Computed values

Formula, Space group, System, Method, Remark, Result
GaIn2BaNaP4, "P-42m, no. 111", -, DFT-PBE, -, length of lattice vector a 6.504 angstrom; cell length c 6.090 angstrom; calculated density 3.762 g/cm3; mean NN distance 2.646 angstrom; d_min(Na–first shell) 2.571 angstrom; longest Na bond length in the first coordination shell 2.571 angstrom
ZrGe5N8, "R-3m, no. 166", -, PBE0, -, calculated E_g 3.1 eV
GaTe, -, sheet, PBE+D3(BJ), -, ionization potential 5.3 eV
Ge2SbBiO5, "P3m1, no. 156", -, LAK, doubtful: it includes the strain energy of another functional's geometry, ΔE_f -0.8 eV per atom